DFT results

According to DFT (PBEsol), the Fe4 Sn6 Y1 (001) surface (I-42m) (9.4 Å slab) has an electronic density of states near the Fermi level (within about 0.2 eV) of 0.764 states/eV per atom, a spin polarization P close to the Fermi level of -29.69 % and a maximum local spin moment of 1.859 μB.

At the HSE06 hybrid DFT level, the ordered Ga₀.₆Al₀.₄As (100) surface (I-4m2) (8.0 Å slab) shows a calculated energy band gap of 1.7 eV. When Ga0.6Al0.4As (alloy, F-43m) is measured, the band gap is 1.92 eV (film, 296 K, band-edge photoluminescence peak energy, composition by AES).

According to M06-SX, a neutral Ti monovacancy in Cr1 Hf1 N3 Ti1 (P3m1) (supercell of 24 atoms) (remark: not the ground state) has a total spin magnetic moment of the cell of 10 μB and a maximum local spin moment of 2.939 μB.

According to SevenNet-0 (machine-learned potential), As1 K1 Na2 O4 (I-42m) has a volume per atom of 16 Å³ per atom.

According to HSE06 hybrid DFT, the (0001) surface of CrPt3 (P63/mmc) (4.5 Å film) (remark: doubtful: it includes the strain energy of another functional's geometry) has a surface energy γ of 1.6 J/m2.

At the PBEsol+DMFT level, a neutral Sn vacancy in SrMnSn (P4/nmm) (24-atom cell) shows a largest lasting magnetic moment of any d shell in the paramagnetic regime of 4.759 μB and a largest equal-time local magnetic moment of any d shell of 4.787 μB.

According to DFT (PBEsol), Al5 As4 Ga1 In2 Sb4 (P1) has a calculated energy band gap of 0.1 eV.

According to HISS, trivanadium heptoxide (Pmmn) has a calculated electronic gap between occupied and empty levels of 3.049 eV and a maximum local spin moment of 0.775 μB.

According to ωB97X, a Sb-for-Mg substitution in Mg1 S2 Se1 Zn2 (Imm2) (substituted fraction x = 1/9) has a calculated electronic gap between occupied and empty levels of 5.295 eV, a total spin magnetic moment of the cell of 1 μB and a maximum local spin moment of 0.448 μB.

At the HSEsol level, a neutral In self-interstitial in ordered InAs₀.₄Sb₀.₆ (C2/m) (supercell of 30 atoms) shows an electronic density of states near the Fermi level (within about 0.4 eV) of 0.383 states/eV per atom.

At the HSE06 hybrid DFT level, the (11-20) surface of Hf4GaSnN2 (P-6m2) (6.4 Å film) shows an electron work function of 3.6 eV.

According to r2SCAN meta-GGA, a F-for-O substitution (site 15 of 15) in Al10 Ge2 O19 (Cmc2₁) (substituted fraction x = 1/38) has a total spin magnetic moment of the cell of 1 μB and a maximum local spin moment of 0.183 μB.

At the MACE-MPA-0 (machine-learned potential) level, the ordered Sn₀.₅Ge₀.₂₅Si₀.₂₅ (10-10) surface (P-3m1) (11.0-Å-thick slab passivated with hydrogen) shows a surface formation energy with respect to the bulk and H₂ molecules of 0.088 J/m2.

At the TASK level, the Cu1 Ge2 La2 Pd1 (11-20) surface (P-6m2) (8.6 Å slab) shows an electron work function of 3.4 eV.

According to HISS, the Cu1 Gd1 O1 Se1 (100) surface (P4/nmm) (5.8 Å slab) has an ionization energy of 4.1 eV.

At the DFT (PBEsol) level, a neutral Se vacancy (next to 2 Ge and 1 Sn) in a sheet of Ge6SnSe8 (30-atom cell, from the pure elements) shows a defect formation energy of 1.3 eV.